Calculated properties

With DFT-r2SCAN, we obtain for RbCaRu2O8 (P-3m1) a formation enthalpy of -1.5 eV atom⁻¹.